Within PET-OMat-S (machine-learned potential), Co6Hf4Mg3Li in Pm is found to have a lowest optical phonon at the zone centre (negative if imaginary) of 67.89 cm⁻¹.